First-principles data

Compound, Theory, Remark, Result, experiment
cubic VH2(110) deposited on cubic MgTe2(110), r2SCAN+rVV10, this method failed a lab check: work of separation, work of separation (WoS) 1.37 J m-2, -
a-Ti0.9Y0.1O1.19N0.51/SiGe3 interface, dielectric-dependent PBE0, a learned potential made the glass; this method failed its lab check, computed gate dielectric bandgap 3.129 eV, -
AgZn/6H-SiC(000-1), r2SCAN, -, interface energy E_int 1.70 J m-2, -
OsZr on amorphous Al2O3, r2SCAN, a learned potential made the glass, work function of the metal surface exposed by separating the interface 3.222 eV; work of separation W_sep without relaxation 3.029 J m-2, -
Ta3Zn/a-ZrO2, r2SCAN, a learned potential made the glass, work function of the metal surface exposed by separating the interface 4.075 eV; work of separation W_sep without relaxation 2.707 J m-2, -
R-3m NiCl2(0001) on P-3m1 Ag2BaS2(0001), r2SCAN+rVV10, -, work of separation (WoS) 0.36 J m-2; shortest film–substrate distance 2.98 Å; dipole-induced potential shift at the interface -0.08 eV, -
WC-type MoP(10-10) deposited on cubic C(100), r2SCAN+rVV10, this method failed a lab check: work of separation, work of separation (WoS) 2.48 J m-2, -
L12 Ni3Si(100) deposited on cubic AlP(100), r2SCAN+rVV10, this method failed a lab check: work of separation, work of separation (WoS) 4.03 J m-2, -
a-Si0.9Al0.1O1.95/1L WS2 interface, r2SCAN with hybrid band edges, a learned potential made the glass; this method failed its lab check, conduction band offset ΔEc (positive if lower in WS2) 2.832 eV; valence band offset ΔEv (positive if lower in Si0.9Al0.1O1.95) 4.398 eV, -
rhombohedral RbDyO2(0001)/orthorhombic Ca3AsN(110), r2SCAN+rVV10 with HSE06 band edges, 4f levels left out, valence band offset ΔEv (positive if lower in Ca3AsN) -0.06 eV; conduction band offset ΔEc (positive if lower in Ca3AsN) 3.35 eV, -
orthorhombic MgTi2O5(110)/Ruddlesden-Popper Ca3Ti2O7(110), r2SCAN+rVV10 with HSE06 band edges, -, valence band offset ΔEv (positive if lower in Ca3Ti2O7) 0.25 eV; conduction band offset ΔEc (positive if lower in Ca3Ti2O7) 0.67 eV, -
Fddd RuAl2(101) on P21 AsS2(100), r2SCAN+rVV10 with HSE06 band edges, -, valence band offset ΔEv (positive if lower in AsS2) 1.12 eV; conduction band offset ΔEc (positive if lower in AsS2) -0.34 eV, -
monoclinic B4C(010) with an orthorhombic PtSi(011) overlayer, r2SCAN+rVV10 with HSE06 band edges, this method failed a lab check: a barrier's change between two metals on one substrate, φBn 2.25 eV; φBp 1.54 eV, -
Pmmn CuTe(001) on Pnma LaLuO3(111), r2SCAN+rVV10, -, shortest film–substrate distance 2.92 Å; dipole-induced potential shift at the interface 0.38 eV, -
cubic AlAs(110) deposited on monoclinic Cu2SnS3(010), r2SCAN+rVV10, -, work of separation (WoS) 1.76 J m-2; shortest film–substrate distance 2.29 Å; dipole-induced potential shift at the interface -0.45 eV, -
"crystalline V3MoN4/a-HfO2, interfacial oxygen 2 nm⁻²", r2SCAN with HSE06 band edges, a learned potential made the glass; doubtful, φBp 3.335 eV, -
YAg on SiGe(001), r2SCAN, -, interface energy E_int -0.73 J m-2, -
Hf/Ge(110), r2SCAN with HSE06 band edges, -, φBn 0.47 eV; φBp 0.18 eV, "Hf on Ge: Schottky barrier for electrons = 0.64 eV (300 K, n-type, highest reported value)"
1L HfSe2/TiC(100) interface, r2SCAN+rVV10 with HSE06 band edges, "this method failed a lab check: a barrier's change between two contacts, against spectra", φBn 0.234 eV; φBp 0.902 eV, -
"tetragonal AgAlSe2(103)/tetragonal AgGaS2(103), coincidence cell 2", r2SCAN+rVV10 with HSE06 band edges, not checked against measurements, valence band offset ΔEv (positive if lower in AgGaS2) 0.20 eV; conduction band offset ΔEc (positive if lower in AgGaS2) 0.24 eV, -
P21/m MoTe2(001) on Fm-3m Rb2PbCl6(111), r2SCAN+rVV10 with HSE06 band edges, this method failed a lab check: a barrier's change between two metals on one substrate, φBn 0.10 eV; φBp 2.18 eV, -
ErH2 on Ge(110), r2SCAN with HSE06 band edges, this method failed its lab check; 4f levels left out, φBn 0.49 eV; φBp 0.16 eV, -
crystalline Tc/a-HfO2, r2SCAN, a learned potential made the glass, work function of the metal surface exposed by separating the interface 4.674 eV; work of separation W_sep without relaxation 2.354 J m-2, -
1L PdSe2/Cu(110) interface, r2SCAN+rVV10 with HSE06 band edges, "the sheet didn't stay whole; this method failed a lab check: a barrier's change between two contacts, against spectra", φBn 0.854 eV; φBp 1.391 eV, -
a-Zr0.8Sc0.2O1.9/Ge interface, r2SCAN with hybrid band edges, a learned potential made the glass; this method failed its lab check, conduction band offset ΔEc (positive if lower in Ge) 2.372 eV; valence band offset ΔEv (positive if lower in Zr0.8Sc0.2O1.9) 2.735 eV, -
YGa6/GaP(100), r2SCAN with HSE06 band edges, this method failed its lab check, φBn 0.81 eV; φBp 1.42 eV, -
"tetragonal AlInAs2(001) [zincblende (100)]/cubic CuBr(100), coincidence cell 2", r2SCAN+rVV10 with HSE06 band edges, not checked against measurements, valence band offset ΔEv (positive if lower in CuBr) 0.11 eV; conduction band offset ΔEc (positive if lower in CuBr) -0.68 eV, -
VRh/6H-SiC(0001), r2SCAN with HSE06 band edges, this method failed its lab check, φBn 1.19 eV; φBp 1.72 eV, -
Pd2B/InP(100), r2SCAN with HSE06 band edges, this method failed its lab check, φBn 0.42 eV; φBp 0.91 eV, -
rock-salt LuN(100) deposited on cubic C(100), r2SCAN+rVV10, -, shortest film–substrate distance 1.32 Å, -
cubic KNiF3(100) with a cubic ZrMo2(100) overlayer, r2SCAN+rVV10 with HSE06 band edges, this method failed a lab check: a barrier's change between two metals on one substrate, φBn 2.17 eV; φBp 4.07 eV, -
Im-3m Mo(111) on P63/mmc Co(0001), r2SCAN+rVV10, -, work of separation (WoS) 3.98 J m-2; shortest film–substrate distance 2.47 Å; contact potential -1.07 eV, -